Calculated properties

Within r2SCAN, of the electrons alone, at long wavelengths, BaHSeI [No. 186] is found to have a birefringence magnitude of 0.062 and an index of refraction of 1.864.
Pb2PoSe [No. 166] was studied in r2SCAN, of the electrons alone, at long wavelengths, where its birefringence magnitude equals 0.129 and its index of refraction equals 4.958.
Within r2SCAN, of the electrons alone, at long wavelengths, Y2CI2 [P-3m1] is found to have a birefringence magnitude of 0.616 and an index of refraction of 2.769.
KTaF6 [No. 132] was studied in r2SCAN, of the electrons alone, at long wavelengths, where its birefringence magnitude equals 0.007 and its index of refraction equals 1.426.
Within r2SCAN, of the electrons alone, at long wavelengths, NaPF6 [No. 182] is found to have a birefringence magnitude of 0.009 and an index of refraction of 1.273.
Within r2SCAN, of the electrons alone, at long wavelengths, Rb2TeI2Br4 [No. 87] is found to have a birefringence magnitude of 0.192 and an index of refraction of 2.071.
W(BO3)2 [No. 147] was studied in r2SCAN, of the electrons alone, where its birefringence magnitude equals 0.444 and its index of refraction equals 2.011.
In experiments on CsK2Sb (Fm-3m), the refractive index is 3.11 (at 650 nm). Within r2SCAN, of the electrons alone, at long wavelengths, CsK2Sb [Fm-3m] is found to have a birefringence magnitude of 0.000 and an index of refraction of 2.470.
Within HSE06, of the electrons alone, at long wavelengths, Na6H(CN2)2F [No. 164] is found to have a birefringence magnitude of 0.243 and an index of refraction of 1.587.
KSnBr3 [No. 161] was studied in r2SCAN, of the electrons alone, at long wavelengths, where its birefringence magnitude equals 0.072 and its index of refraction equals 2.029.
Within r2SCAN, of the electrons alone, at long wavelengths, TlAcSnCl6 [No. 143] is found to have a birefringence magnitude of 0.073 and an index of refraction of 2.021.
KNaBe2F6 [P1] was studied in r2SCAN, of the electrons alone, at long wavelengths, where its birefringence magnitude equals 0.006 and its index of refraction equals 1.319.
HgMo3Te2Se4 [No. 187] was studied in r2SCAN, of the electrons alone, at long wavelengths, where its birefringence magnitude equals 1.566 and its index of refraction equals 3.564.
Mg(ClO2)2 [No. 15] was studied in r2SCAN, of the electrons alone, where its birefringence magnitude equals 0.291 and its index of refraction equals 1.666.
In experiments on NaAlSi3O8 (P-1), the size of the birefringence is 0.008 (albite, single crystal, visible) and the refractive index is 1.53 (albite, at 589 nm, single value). albite NaAlSi3O8 was studied in HSE06, of the electrons alone, at long wavelengths, where its birefringence magnitude equals 0.012 and its index of refraction equals 1.511.
Measurements on MgAlBO4 (Pnma) find a size of the birefringence of 0.038 (sinhalite, single crystal, at 589 nm, natural gem) and a refractive index of 1.685 (sinhalite, single crystal, at 589 nm, mean over directions). Within HSE06, of the electrons alone, at long wavelengths, MgAlBO4 [No. 62] is found to have a birefringence magnitude of 0.037 and an index of refraction of 1.668.
Within r2SCAN, of the electrons alone, at long wavelengths, NaC2O2 [No. 14] is found to have a birefringence magnitude of 0.231 and an index of refraction of 1.648.
AgSb2Se3Cl [P21/m] was studied in r2SCAN, of the electrons alone, at long wavelengths, where its birefringence magnitude equals 0.971 and its index of refraction equals 3.834.
Within r2SCAN, of the electrons alone, at long wavelengths, CsTlCl2 [No. 225] is found to have a birefringence magnitude of 0.000 and an index of refraction of 1.923.
ZnC2N3 [No. 12] was studied in r2SCAN, of the electrons alone, at long wavelengths, where its birefringence magnitude equals 0.538 and its index of refraction equals 1.769.
Within r2SCAN, of the electrons alone, at long wavelengths, RhReAs2Te2 [P21212] is found to have a birefringence magnitude of 0.883 and an index of refraction of 4.828.
MoB2O6 [No. 8] was studied in r2SCAN, of the electrons alone, where its birefringence magnitude equals 0.168 and its index of refraction equals 1.825.
Within r2SCAN, of the electrons alone, at long wavelengths, Bi2Se3 [No. 71] is found to have a birefringence magnitude of 1.819 and an index of refraction of 4.688.
As measured, PbTiO3 (P4mm) has a refractive index of 2.6977 (at 589 nm). PbTiO3 [No. 160] was studied in r2SCAN, of the electrons alone, at long wavelengths, where its birefringence magnitude equals 0.148 and its index of refraction equals 2.600.